DFT results

| Compound | Space group | Theory | Magnetisation [T] |
|---|---|---|---|
| orthorhombic lithium chromium chloride Li5CrCl8 | #65 | r²SCAN+U | 0.13 |